Computed values

Formula; System; Functional; Remark; Log10 of the forward rate constant in s⁻¹ (200 °C); Log10 of the forward rate constant in s⁻¹ (300 °C); Log10 of the forward rate constant in s⁻¹ (400 °C); Log10 of the backward rate constant in s⁻¹ (300 °C, per site at unit coverages)
reaction Ru(dmbd)* → Ru* + dmbd* on Al/Ru-terminated RuAl(110); dmbd: 2,3-dimethylbutadiene; harmonic transition-state theory on RPBE//rev-vdW-DF2; "a much lower path may exist; DFT didn't follow the whole path"; -6.0; -3.1; -1.0; 3.2